{"formula": "ordered Cd0.5Zn0.5Te", "sg": "P3m1", "case": "Ag_Zn center, sublattice concentration 1/9", "xc": "r2SCAN", "lattice constant a [Å]": 4.464, "lattice constant c [Å]": 7.403, "mean distance from the doped site to its 4 nearest neighbours [Å]": 2.785, "change in volume per atom [%]": 0.310}
{"formula": "Al6PtNiCo4", "sg": "C2/m", "xc": "r2SCAN", "density [g/cm³]": 7.477, "mean distance to the nearest neighbour [Å]": 2.465, "lattice constant a [Å]": 8.157, "lattice constant b [Å]": 5.822, "lattice constant c [Å]": 6.423, "β of the conventional cell [°]": 108.5}
{"formula": "Cu6NiPt5", "sg": "Immm", "case": "(001) slab, 17.1 Å thick film", "xc": "HSE06", "work function [eV]": 5.17}
{"formula": "RhTi2Si2", "sg": "P4/mbm", "case": "As_Si center, sublattice concentration 1/12", "xc": "rev-vdW-DF2", "remark": "doubtful: it includes the strain energy of another functional's geometry", "substitution energy [eV]": 0.38}
{"formula": "ReSc6O12", "sg": "R-3", "xc": "SevenNet-0 (machine-learned potential)", "formation energy [eV per atom]": -3.17}
{"formula": "Nb2C", "sg": "P-3m1", "xc": "mBEEF", "density of states within about 0.4 eV of the Fermi level [states/eV per atom]": 0.436}
{"formula": "hcp Sn", "sg": "P63/mmc", "case": "(11-20) surface, 11.8 Å film", "xc": "HSE06", "work function [eV]": 4.13, "observed": "Sn (β, I41/amd): work function = 4.39 eV (photoelectric threshold)"}
{"formula": "AlCoIrTi", "sg": "P4mm", "case": "(110) slab, 4.3 Å thick film", "xc": "HSE06", "work function [eV]": 4.70}
{"formula": "Pd5Sc4Ca", "sg": "P4/mmm", "xc": "HSE12s", "density of states within about 0.2 eV of the Fermi level [states/eV per atom]": 0.450}
{"formula": "Y2CS", "sg": "P63/mmc", "case": "(11-20) surface, 7.3 Å film", "xc": "LDA", "ionization potential [eV]": 3.59}
{"formula": "IrMn2Si", "sg": "F-43m", "case": "(110) slab, 4.1 Å thick film", "xc": "HSE06", "density of states within about 0.2 eV of the Fermi level [states/eV per atom]": 0.435, "spin polarisation near the Fermi level [%]": -0.54, "largest spin moment on one atom [μB]": 4.361}
{"formula": "InCu4Pd", "sg": "F-43m", "case": "H_i⁰ center, simulation box of 24 atoms", "xc": "PBEsol", "density of states within about 0.4 eV of the Fermi level [states/eV per atom]": 0.341}